DFT results

When ZnTe (F-43m) is measured, the band gap is 2.3 eV (zincblende). When ZnTe in F-43m, cubic is calculated with GW (G₀W₀@LDA), the calculated band gap E<sub>g</sub> is 1.9 eV.

We ran PBE on SnMoO<sub>4</sub> in Cmmm, orthorhombic (+1.2% [010]/[100] shear strain) and found that its calculated band gap E<sub>g</sub> is 0.0 eV.

When AlNi3 (Cu3Au type, Pm-3m) at ambient pressure is measured, the band gap is 0 eV (a metal, no gap). When gamma′-AlNi<sub>3</sub> (at a pressure of 8 GPa) is calculated with PBEsol, the calculated band gap E<sub>g</sub> is 0.0 eV.

Measurements on AlSb (F-43m) find a band gap of 1.6 eV (sphalerite, 298 K). We ran PBE on zinc-blende AlSb and found that its calculated band gap E<sub>g</sub> is 1.2 eV.